Task: estimate the r2SCAN+rVV10 result for hydroxylated anatase TiO₂ (001) (4.7 terminal OH nm⁻²) loaded with 1.6 HF nm⁻² (surface unit cell of 1.28 nm²) (remark: a rebuilt layer, which a real surface needn't reach).
Answer: ΔV_vac relative to the unmodified surface, referenced to the bulk-like potential in the slab interior -0.35 eV

Task: estimate the rev-vdW-DF2 result for H₂O adsorbed on (110)-oriented molybdenum after prior adsorption of 2.3 C₅H₅ groups per nm² (1.75 nm² surface supercell).
Answer: q_Bader(ads) -0.09 e, change in work function due to adsorption 0.08 eV and harmonic ν_max of the adsorbate 3427 cm^-1

Q: What does rev-vdW-DF2 give for the decomposition CH₂CNH* → CH₂CN* + H* over Ni-terminated δ-Ni₂Si(100), indexed with b < a < c (remark: this method missed its lab check)?
A: The forward activation barrier from the adsorbed reactant is 1.16 eV and the saddle-point energy with respect to the gaseous reactant is -0.89 eV.

Task: estimate the B2GP-PLYP-D3(BJ)//ωB97X-D3(BJ) result for the gas-phase dissociative electron attachment e⁻ + SiMe2F(NHSiMe3) → SiMe2F + NHSiMe3⁻ (remark: not checked against measurements).
Answer: thermodynamic threshold energy at 0 K 3.36 eV

Task: estimate the r2SCAN result for an O atom (bonded to 1 In and 2 Ga; 2.98 Å from the defect) at an O vacancy holding one H (charge -1; as H on metal; the missing O was bonded to 1 In, 1 Ga and 2 Zn; nearest metals Ga at 1.2 Å, Ga at 1.7 Å, Ga at 2.8 Å, Zn at 3.0 Å and In at 3.3 Å) in amorphous InGaZnO4 (cooled at 3 K/ps) (remark: such values missed their lab check; a learned potential made the glass; it may ionize in a larger cell; metals trap two of the electrons, and in HSE06 such forms are almost never as stable as charge +1).
Answer: ¹⁷O QCC (C_Q) 3.99 MHz and EFG tensor asymmetry 0.34

Task: estimate the RPBE result for the interfacial O interstitial in the coincidence cell of tetragonal MoSi₂(110) on N-terminated WC-type TaN(0001) (one impurity atom per 0.71 nm², near-coincidence match of 4:9 surface cells, in-plane rotation 0.1°, misfit accommodated by straining TaN 2.8% and 2.5%) (remark: the same calculation in r2SCAN missed its lab check; an idealized interface, with no sites tried inside the TaN; the fracture surfaces are metastable).
Answer: change in ideal work of separation per segregant atom, Rice-Wang thermodynamic model, segregant on the MoSi₂ fracture surface (negative if embrittling) -0.68 eV

Task: estimate the r2SCAN result for interstitial F in amorphous In-Ga-Zn-O with an In:Ga:Zn atomic ratio of 2:1:1 (fluoride site in the -1 state, cation–F distances 2.15 Å (In), 2.23 Å (Zn), 2.24 Å (In), E_F at the CB edge, vs. ½F₂) (remark: a learned potential made the glass; not checked against measurements; one site in one model).
Answer: defect formation energy, q = -1 -3.06 eV

Q: What does PBE0-D3(BJ)//ωB97X-D3(BJ) give for the loss of OH from Sb(OH)₂ to give Sb(OH) in the gas phase (remark: not checked against measurements)?
A: The BDE at 0 K is 3.31 eV.

Task: estimate the r2SCAN+rVV10 result for α-Al₂O₃(0001) following HBr adsorption on the bare surface to θ = 5.1 nm⁻² (surface unit cell of 1.37 nm²) (remark: from a provisional projection).
Answer: mean ICOHP of the intact O–Al back bonds before modification, for surface O bonded to 1 H of the added atoms -5.83 eV and average O-Al back-bond ICOHP after surface modification (unbroken bonds, surface O with 1 added H) -3.98 eV

Task: estimate the r2SCAN+rVV10 result for Y-doped wurtzite Zn₀.₆₇Mg₀.₃₃O with Y on 8.33% of cation sites and charge-compensating vacancies on 4.17% of cation sites (σ = 0, Zn₂₆Mg₁₆Y₄O₄₈ SQS (one configuration), lowest path found for P reversal of 48 f.u., no constraint on the path).
Answer: saddle-point volume per cation site 23.10 Å³, c/a at the transition state 1.302 and calculated E_g (at the transition state) 1.9 eV

Q: What does r2SCAN+rVV10 give for La-substituted m-phase Hf₀.₅Zr₀.₅O₂ (P21/c) with a La cation fraction of 12.5% and a compensating O-vacancy fraction of 3.12% (on a (001) polar-phase template at 0% epitaxial strain, in its own energetically favored orientation, one Hf₁₄Zr₁₄La₄O₆₂ quasirandom configuration) (remark: not checked against measurements)?
A: The orientationally averaged static dielectric constant, clamped cell is 19.5, the clamped static out-of-plane κ for the long axis along the film normal and the 2-fold axis in the film plane is 17.1, the ε_∞ (mean) is 4.67, the minimum principal value of the static relative permittivity tensor at fixed strain is 16.9, the intermediate principal clamped static permittivity ε^S is 20.4 and the largest principal static dielectric constant at fixed strain is 21.2.

Task: estimate the r2SCAN result for an O atom (bonded to 3 In and 1 Ga; 2.91 Å from the defect) at an O vacancy holding two H (charge +2; as one H on metal and a hydroxyl; the missing O was bonded to 3 In; nearest metals In at 1.8 Å, In at 2.2 Å, In at 2.3 Å, In at 3.7 Å and In at 3.7 Å) in amorphous indium gallium oxide with an atomic In:Ga ratio of 3:1 (remark: such values missed their lab check; a learned potential made the glass).
Answer: ¹⁷O QCC (C_Q) 3.22 MHz and EFG tensor asymmetry 0.84

Task: estimate the r2SCAN+rVV10 result for Ru(EtCp)2 adsorbed on bare Cu(111) (not dissociated, surface concentration 0.67E14 cm-2) (remark: this method missed its lab check).
Answer: adsorption energy, negative when adsorption is favourable -1.08 eV

Q: What does HSE06-D3(BJ)//r2SCAN+rVV10 give for the reaction O-H* + SiH3(NiPr2) → O-SiH2(NiPr2)* + H2 (first ligand exchange) on amorphous SiO2 with 4.1 OH per nm² (1.45 nm² cell) (remark: r2SCAN+rVV10 missed its lab check on barriers; includes a rearrangement after desorption; one patch of a glass that a learned potential made)?
A: The overall barrier height including desorption, max(E_j − E_i) over all states i and later states j is 1.45 eV.

Q: What does PBE0-D3(BJ) give for the gas-phase reaction Ir(triaz)3 → Ir(triaz)2 + triaz (triaz: 1,3-diisopropyltriazenido)?
A: The closest Ir···N distance to the leaving ligand in the undissociated reactant is 2.040 Å, the longest Ir-N contact to the leaving ligand before dissociation, in the reactant is 2.061 Å, the total Mayer-Wiberg bond order to the leaving ligand is 1.01, the Bader charge of the leaving ligand in the reactant is -0.45 e and the D_e (frozen fragment geometries) is 543 kJ/mol.

Q: What does rev-vdW-DF2 give for CH₃NC(CH₂)N* → CH₂NC(CH₂)N* + H* on the Si-terminated NiSi₂(111) surface?
A: The r(C···H) of the scissile bond in the transition structure is 1.89 Å, the magnitude of the TS imaginary frequency with the slab atoms held fixed is 451 cm^-1, the total net Bader charge of the adsorbed species in the TS geometry is -2.25 e and the change in forward activation energy on including zero-point energy is -0.20 eV.

Task: estimate the B2GP-PLYP-D3(BJ)//ωB97X-D3(BJ) result for electron-attachment-induced dissociation of gaseous SeI into I⁻ and a neutral selenium atom (remark: not checked against measurements).
Answer: thermodynamic threshold energy at 0 K -0.98 eV

Q: What does ωB97M-V//ωB97X-D3(BJ) give for the gas-phase dissociative electron attachment e⁻ + Zn(tBu)2 → Zn(tBu)⁻ + tBu (remark: not checked against measurements)?
A: The thermodynamic threshold energy at 0 K is 1.50 eV.

Q: What does r2SCAN+rVV10 give for the etch step (*N)2(*NH)Si(OH) + HCOOH(g) → (*N)(*NH)Si(OCHO)(OH) + *NH (HCOOH breaking the Si-N back bond (to *N)) on β-Si₃N₄(0001) with surface group densities of 6.0 nm⁻² for NH₂ and 6.0 nm⁻² for NH (1.50 nm² supercell) (remark: charges from the smooth valence density)?
A: The total Bader charge Q of the gas-derived atoms in the adsorbed-product structure is -0.42 e.

Q: What does r2SCAN give for a boron atom occupying an oxygen lattice site (BO) in argutite (GeO₂)?
A: The shortest B–O separation, defect charge +5 is 1.47 Å, the off-center displacement of B (charge state +5) is 1.73 Å, the shortest B–O separation, defect charge +4 is 1.48 Å, the off-center displacement of B (charge state +4) is 1.74 Å, the shortest B–O separation, defect charge +3 is 1.44 Å and the off-center displacement of B (charge state +3) is 1.96 Å.

Task: estimate the r2SCAN+rVV10//PBE0-D3(BJ) result for the gas-phase reaction CH3NCNCH3 → CH3NC + CH3N (remark: not checked against measurements).
Answer: reaction enthalpy at 298 K 335.2 kJ/mol

Task: estimate the B2GP-PLYP-D3(BJ)//ωB97X-D3(BJ) result for the dissociation of an isolated RhCl₄ molecule into RhCl₃ and Cl⁻ upon capture of a free electron (remark: not checked against measurements; a ground state's spin is unsure).
Answer: thermodynamic threshold energy at 0 K -1.46 eV

Task: estimate the r2SCAN+rVV10 result for a rearranged form of bare C54-TiSi2(001), after adsorbing 11.5 H per nm² (surface unit cell of 1.57 nm²) (remark: a rebuilt layer, which a real surface needn't reach).
Answer: work function (WF) 4.29 eV and Φ(modified) − Φ(unmodified) -0.21 eV

Task: estimate the PBEsol ΔSCF on r2SCAN+rVV10 geometries result for a surface Al atom (bonded to 6 Ni and 2 Al, and to N of the adsorbate; 0.3 Å above the adsorbate-free surface's top heavy atom; one of 2 alike) beside intact adsorbed Al(NMe2)3 on bare NiAl(110) (coverage 1.08 per nm²) (remark: its lab check passed, but had no case like this).
Answer: ΔBE(Al 2p3/2) vs. the substrate peak 0.27 eV